Computed values

Ta3O6N (Cm, No. 8) | HSE06 | computed least direct gap: 3.75 eV
α-lithium aluminium oxide (R-3m, No. 166) | PBEsol, with HSE06's band energies | weighted electron mobility, the mobility times the density-of-states mass to the power 3/2: 56 cm²/(V s) | electron mobility along c, where the crystal is tetragonal, trigonal or hexagonal: 120 cm²/(V s)
GaPO4 (gallium(III) phosphate) (F-43m, No. 216) | PBEsol | shear modulus: 27 GPa | Young's modulus: 75 GPa
Cu2CdGeSeS3 (Cm) | AMSET without the carriers' screening of phonons (r²SCAN's bands fitted to HSE06's, with spin-orbit coupling) | mobility of electrons at 600 K by AMSET: 187 cm²/(V s) | peak power factor with electrons at 600 K by AMSET: 6.7 μW/(cm K²) | Seebeck coefficient with 10¹⁹ electrons per cm³ at 600 K by AMSET: -176 μV/K | peak figure of merit with electrons at 600 K for an assumed lattice: 0.32 | mobility of electrons at 600 K by AMSET along the second-best axis: 172 cm²/(V s) | rate at which polar phonons scatter electrons in the pure crystal at 600 K: 46.3 per ps
Sn2P2Se6 (tin hexaselenohypodiphosphate) (P21/c, No. 14) | AMSET without the carriers' screening of phonons (r²SCAN's bands fitted to HSE06's, with spin-orbit coupling) | mobility of holes at 600 K by AMSET: 4 cm²/(V s) | peak power factor with holes at 600 K by AMSET: 3.7 μW/(cm K²) | Seebeck coefficient with 10¹⁹ holes per cm³ at 600 K by AMSET: 439 μV/K | peak figure of merit with holes at 600 K for an assumed lattice: 0.20 | mobility of holes at 600 K by AMSET along the second-best axis: 4 cm²/(V s) | rate at which polar phonons scatter holes in the pure crystal at 600 K: 423.4 per ps
K2Mg3SiP4 (C222, No. 21) | r²SCAN's bands fitted to HSE06's (with spin-orbit coupling) | band gap of the bands used, in HSE06 with spin-orbit coupling: 1.97 eV
Ti4CNS2 (P-3m1, No. 164) | r²SCAN, with independent particles | film's extinction coefficient k at 365 nm: 1.65 | film's refractive index n at 365 nm: 2.47
chalcopyrite lithium indium ditelluride | r²SCAN+rVV10 | lattice thermal conductivity along a at 300 K by the Boltzmann equation in r2SCAN: 3.96 W/(m K) | lattice thermal conductivity along b at 300 K by the Boltzmann equation in r2SCAN: 3.96 W/(m K) | lattice thermal conductivity along c at 300 K by the Boltzmann equation in r2SCAN: 5.25 W/(m K) | free path beyond which half of the heat is carried at 300 K by the Boltzmann equation in r2SCAN: 110.3 nm | mean lattice thermal conductivity with one isotope of each element at 300 K by the Boltzmann equation in r2SCAN: 4.46 W/(m K) | share of the heat-carrying phonons' scattering that is by four-phonon collisions at 300 K by the Boltzmann equation in r2SCAN: 24.0 %
Hf6C (P-3m1, No. 164), spin-orbit: if heavy | the Boltzmann equation for a metal (on r²SCAN's electron-phonon coupling, with PBEsol's spin-orbit correction) | phonon-limited resistivity at 300 K in r2SCAN, with any correction for spin-orbit coupling: 40.06 μΩ cm | phonon-limited resistivity at 300 K along the best direction: 29.33 μΩ cm | ratio of the highest to the lowest resistivity by direction: 5.08 | mean free path of electrons at 300 K in r2SCAN, with any correction for spin-orbit coupling: 4.8 nm | Drude lifetime of the electrons at 300 K in r2SCAN, with any correction for spin-orbit coupling: 11.3 fs | resistivity at 300 K of a square wire 8 nm wide in r2SCAN, with any correction for spin-orbit coupling: 40.6 μΩ cm
BaCu(PO4)F (P212121, No. 19) | r²SCAN+U | volume: 13 Å³ per atom
AcN (P63mc), temperature: 300, mass of: N, mass: 111.0 | Boltzmann equation in the hybrid HSE06, with N's mass set to 111 | mean lattice thermal conductivity at 300 K by the Boltzmann equation in HSE06, with one element's mass changed: 10.44 W/(m K) | lattice thermal conductivity in its best direction at 300 K by the Boltzmann equation in HSE06, with one element's mass changed: 11.79 W/(m K) | lattice thermal conductivity in its worst direction at 300 K by the Boltzmann equation in HSE06, with one element's mass changed: 9.77 W/(m K) | ratio of the best direction's lattice thermal conductivity to the worst's at 300 K by the Boltzmann equation in HSE06, with one element's mass changed: 1.21 | mean lattice thermal conductivity with one isotope of each element at 300 K by the Boltzmann equation in HSE06, with one element's mass changed: 10.45 W/(m K) | mean width of the phonons, as a share of their frequency, at 300 K by the Boltzmann equation in HSE06, with one element's mass changed: 1.06 %
AsS2 (C2/m, No. 12) | HSE06 | computed band gap: 1.6 eV
Li3SbO4 (P2/c) | r²SCANh, of the electrons alone, at long wavelengths | birefringence: 0.102 | refractive index: 1.782
pyrite-type MgTe2 (Pa-3), (210) surface | r²SCAN | surface energy: 0.4 J/m²
TiGeO4 (I41md, No. 109), temperature: 300 | r²SCAN | lattice thermal conductivity in its best direction at 300 K by the Boltzmann equation in r2SCAN: 7.81 W/(m K) | mean lattice thermal conductivity with one isotope of each element at 300 K by the Boltzmann equation in r2SCAN: 7.60 W/(m K) | share of the heat-carrying phonons' scattering that is by four-phonon collisions at 300 K by the Boltzmann equation in r2SCAN: 12.1 % | free path beyond which half of the heat is carried at 300 K by the Boltzmann equation in r2SCAN: 8.5 nm | lattice thermal conductivity along a at 300 K by the Boltzmann equation in r2SCAN: 7.81 W/(m K) | lattice thermal conductivity along b at 300 K by the Boltzmann equation in r2SCAN: 7.81 W/(m K)
ordered Cd0.5Zn0.5Te (I-42d, No. 122), (110)-oriented surface | r²SCAN+rVV10 | ionization energy: 5.5 eV